compound & symmetry & case & method & remark & result \\
\hline
Mo3Si thermal ALD with alternating MoO2Cl2 and Si3H8 pulses, MoO2Cl2 first, on Si-terminated Mo3Si(110) & - & doses: 10 Pa for 2 s then 100 Pa for 10 s, with 5 s purges & a mean-field microkinetic model on r2SCAN+rVV10//rev-vdW-DF2 (worse than guessing on published processes) & this model missed its lab check; some by-products' volatility is assumed; saturation is unsure, as dense layers rebuild the surface; no growth of Mo3Si, with solid SiO2 favoured; that may be false, as this functional puts deposition too far uphill & net Mo growth per cycle (200 °C) 0.00 atoms/nm²; net Si growth per cycle (200 °C) 0.00 atoms/nm²; net Mo growth per cycle (300 °C) 0.00 atoms/nm²; net Si growth per cycle (300 °C) 0.00 atoms/nm²; net Mo growth per cycle (400 °C) 0.00 atoms/nm²; net Si growth per cycle (400 °C) 0.00 atoms/nm² \\
bixbyite In2O3 & Ia-3 & Ce on In's site, on the 24d site with 6 O neighbours at a mean 2.19 Å & r²SCAN & - & Bader charge of the Ce atom (defect charge +1) 2.39 e \\
the gas-phase dissociation Ru(CO)2(PMe3)⁺ → Ru(CO)2 + PMe3⁺ & - & - & ωB97M-V//ωB97X-D3(BJ) & not checked against measurements & dissociation energy at 0 K 3.54 eV \\
gas-phase EI fragmentation CrBr2 + e⁻ → [CrBr]⁺ + Br + 2e⁻ & - & - & ωB97M-V//ωB97X-D3(BJ) & not checked against measurements & thermochemical threshold energy at 0 K 11.25 eV \\
TiN & Fm-3m & free-standing 0.57 nm diameter [110] nanowire, 8 atoms per repeat, as Ti4N4 & r²SCAN & magnetic here, unlike the bulk, perhaps spuriously & density of states at the Fermi level 0.443 states/(eV atom) \\
rutile GeO2 & - & vacant germanium site, charge -3, spin 1/2, about C1 symmetry, nucleus: O with 3 Ge at 1.87 to 1.91 Å, 2.67 Å from the atom with the most spin & PBEsol on HSE06 geometries & - & isotropic ¹⁷O hyperfine coupling a 0.12 MHz; axial ¹⁷O hyperfine coupling b (A∥ = a + 2b) -4.38 MHz; quadrupole coupling eQVzz/h of ¹⁷O 7.13 MHz; net spin on the atom (in its Voronoi cell) 0.024 electrons \\
CCCC* dissociation into CCC* and C* on Ir(111) & - & - & r2SCAN+rVV10//rev-vdW-DF2 & the same calculation in rev-vdW-DF2 missed its lab check & activation barrier from the adsorbed reactant 1.05 eV \\
hcp Ca & - & (0001) single crystal, in-plane transport perpendicular to [11-20], fully diffuse surface scattering (p = 0) & r2SCAN + a Boltzmann size-effect model & - & thin-film resistivity at 295 K (5 nm thick) 20.1 μΩ cm; thin-film resistivity at 295 K (10 nm thick) 15.2 μΩ cm; thin-film resistivity at 295 K (20 nm thick) 12.3 μΩ cm \\